Computed values

Formula; Space group; Method; Volume per atom [Å3/atom]
Nb3Mo13; Pm-3m; HSE06 hybrid DFT; 15.8